NiSb contact on ZnO (0001) by DFT-r2SCAN -> γ_int 1.15 J/m²
Hf4CuSi4 contact on SiGe (110) by DFT-r2SCAN -> γ_int 0.77 J/m²
ZrZn contact on InGaP2 (001) by DFT-r2SCAN -> γ_int -0.52 J/m²
α-FeSi2 contact on β-Ga2O3 (100) by DFT-r2SCAN -> γ_int -0.11 J/m²
CaSi contact on GaN (10-10) by DFT-r2SCAN -> γ_int 0.67 J/m²
Mo2N contact on AlP (110) by DFT-r2SCAN -> γ_int 1.56 J/m²
NiSi2 on Si(001), with segregated Ti by DFT-r2SCAN -> γ_int 0.35 J/m²
V on Si(001) by DFT-r2SCAN -> γ_int 0.13 J/m²
Hf5Si3 contact on Si (111), with S segregated at the interface by DFT-r2SCAN -> γ_int 0.09 J/m²
YIn3 contact on Si (111) by DFT-r2SCAN -> γ_int 0.48 J/m²
ReO3 on AlGaN2(000-1) by DFT-r2SCAN -> γ_int -3.30 J/m²
CoAl contact on SiGe (001) by DFT-r2SCAN -> γ_int 1.39 J/m²
NiGe contact on 3C-SiC (001) by DFT-r2SCAN -> γ_int 1.61 J/m²
Ni2Si contact on H-terminated diamond (111) by DFT-r2SCAN -> γ_int 0.99 J/m²
RhAs contact on c-BN (001) by DFT-r2SCAN -> γ_int 4.56 J/m²
NiSi contact on AlGaSb2 (110) by DFT-r2SCAN -> γ_int 0.94 J/m²
Hf contact on 4H-SiC (0001) by DFT-r2SCAN -> γ_int -0.16 J/m²
Pt3Pb contact on β-Ga2O3 (-201) by DFT-r2SCAN -> γ_int 0.93 J/m²
PtGa2 on InAs(110) by DFT-r2SCAN -> γ_int 0.72 J/m²
YRh5 contact on Si (111) by DFT-r2SCAN -> γ_int -3.22 J/m²
ScSb contact on O-terminated diamond (001) by DFT-r2SCAN -> γ_int -3.38 J/m²
Pd3B contact on Si (001) by DFT-r2SCAN -> γ_int -0.21 J/m²
Au3In contact on Cd2SeTe (110) by DFT-r2SCAN -> γ_int 0.43 J/m²
Ir2Si contact on InAlAs2 (001) by DFT-r2SCAN -> γ_int 0.82 J/m²